| formula | space group | case | theory | result |
|---|---|---|---|---|
| BaPd2F6 | #139 | - | DFT (r2SCAN) | K0 76 GPa |
| BiAl2Se4 | #126 | - | r²SCAN+rVV10 | modulus of rigidity 21.2 GPa; modulus of elasticity in tension 50.1 GPa; Poisson ratio (ν) 0.18; density 5.09 g/cm3; inverse volume compressibility 24.7 GPa; universal anisotropy index (5G_V/GR + KV/KR − 6) 0.53 |
| Ni6GeSi | #123 | - | DFT (r2SCAN) | free-carrier plasma frequency 5.02 eV; rms electron group velocity at EF 4.52 ×10⁵ m/s; interconnect figure of merit ρλ 9.42 ×10⁻¹⁶ Ω m²; ωp,min 4.19 eV; ħω_p (max) 6.36 eV; ρλ product along the best axis 5.94 ×10⁻¹⁶ Ω m² |
| Y4MnS7 | #8 | - | DFT (r2SCAN) | nearest-neighbour bond length d(Mn–S) 2.52 angstrom; nearest-neighbour bond length d(Y–S) 2.66 angstrom |
| CaPb2WO6 | P21/c | - | DFT (r2SCAN) | average QTAIM atomic volume of Ca 11.2 Å³; average QTAIM atomic volume of Pb 20.4 Å³; average QTAIM atomic volume of W 8.6 Å³; average QTAIM atomic volume of O 13.5 Å³ |
| InVI2F | #123 | - | hybrid DFT (HSE06) | largest magnitude of the magnetisation integrated over one V-centred atomic sphere 2.20 Bohr magnetons |
| SnP2O7 (stannic pyrophosphate) | #14 | - | DFT (r2SCAN) | O 2p PDOS per atom integrated over occupied states 5.0; barycentre of the filled part of the O 2p band referenced to the valence band edge Ev -2.69 eV |
| AgHgSF | #51 | - | DFT (r2SCAN) | Vzz(Ag) -8.99 ×10²¹ V/m²; EFG asymmetry (Ag) 0.20; Vzz(S) -8.92 ×10²¹ V/m²; EFG asymmetry (S) 0.30; modulus of the sulfur nuclear quadrupole coupling e²Qq/h 15.0 MHz; highest ν_NQR(S) 7.60 MHz |
| BaCaSi4 | #55 | - | DFT (r2SCAN) | real relative permittivity (n² − k²) at 633 nm -3.7; ε2 at 633 nm 11 |
| ZnNi2TeO6 | #58 | - | r²SCAN+U | dE_g/dP 20.7 meV/GPa; theoretical band-gap deformation potential dE_g/d ln V -3.43 eV; theoretical V(∂Eg^dir/∂V) -3.89 eV; relative change in magnetic moment per unit volumetric strain, (dM/M)/(dV/V) 0.07; inverse volume compressibility 166 GPa |
| Bi2Sn2Te2S3 | P-3m1 | - | r²SCAN + spin-orbit coupling | valence-band spin splitting 0.00 meV; linear spin-splitting coefficient for holes 0.00 eV Å; spin-orbit-induced spin splitting in the conduction band 0.00 meV; conduction-band spin-splitting coefficient α 0.00 eV Å |
| (C4H4N2)(C2I2F4) | #2 | - | r²SCAN+rVV10 | average QTAIM atomic volume of C 8.2 Å³; average QTAIM atomic volume of H 6.4 Å³; average QTAIM atomic volume of N 15.2 Å³; average QTAIM atomic volume of I 44.4 Å³; average QTAIM atomic volume of F 14.9 Å³ |
| KBeP | #62 | - | r²SCAN shifted to the HSE06 gap | na(589 nm) 2.32; nb(589 nm) 2.84; nc(589 nm) 2.47 |
| Zr3C2 | C2/m | - | DFT (r2SCAN) | ratio of absorption cross-section to particle volume for a small sphere suspended in water at wavelengths of 400 to 700 nm 16 μm²/μm³; ratio of absorption cross-section to particle volume for a small sphere suspended in water at wavelengths of 700 to 1350 nm 6.7 μm²/μm³ |
| SrCaAu4Sn2 | #166 | - | DFT (r2SCAN) | ratio of absorption cross-section to particle volume for a small sphere suspended in water at wavelengths of 400 to 700 nm 25 μm²/μm³; ratio of absorption cross-section to particle volume for a small sphere suspended in water at wavelengths of 700 to 1350 nm 2.9 μm²/μm³ |
| Pd17Se15 | Pm-3m | - | DFT (r2SCAN) | Pd 4d PDOS per atom integrated over occupied states 9.1; barycentre of the filled part of the Pd 4d band referenced to the Fermi energy -2.91 eV; Se 4p PDOS per atom integrated over occupied states 4.3; barycentre of the filled part of the Se 4p band referenced to the Fermi energy -4.16 eV |
| CrSb3(PO4)6 | #146 | - | r²SCAN+U shifted to the HSE06 gap | long-wavelength limit of the optical refractive index n∞ 1.65; high-frequency dielectric constant 2.73; refractive index at 589 nm 1.67; birefringence in the long-wavelength limit 0.011; birefringence Δn at 589 nm 0.012; Abbe number Vd 54 |
| Ca3MgAg4 | #123 | - | DFT (r2SCAN) | density of states at the Fermi level 0.51 per eV per atom |
| Mn3Si3O10 | #15 | - | r²SCAN+U | mean Bader effective charge QB of Mn 1.78 e; mean Bader effective charge QB of Si 3.32 e; mean Bader effective charge QB of O -1.53 e |
| Yb5Au3 | #140 | - | DFT (r2SCAN) | ε″ (interband, 3 eV) 5.6; ε″ (interband, 5 eV) 3.3 |
| Sr3Ca4Au4 | #71 | - | DFT (r2SCAN) | volume per atom 30.8 Å³ per atom |
| Rb2CdNp3S8 | #8 | recoil-free γ-ray resonance absorption by neptunium-237 | r²SCAN+rVV10 | average isomer shift relative to NpAl2 -4 mm/s |
| Y2GeSi | #11 | - | DFT (r2SCAN) | Vzz(Ge) -8.25 ×10²¹ V/m²; EFG asymmetry (Ge) 0.38; modulus of the germanium nuclear quadrupole coupling e²Qq/h 39.1 MHz; highest ν_NQR(Ge) 6.44 MHz; Vzz(Si) -3.54 ×10²¹ V/m²; EFG asymmetry (Si) 0.36 |
| Sr3LaPt2 | #12 | - | DFT (r2SCAN) | Vzz(La) -2.86 ×10²¹ V/m²; EFG asymmetry (La) 0.97; modulus of the lanthanum nuclear quadrupole coupling e²Qq/h 14.2 MHz; highest ν_NQR(La) 2.74 MHz |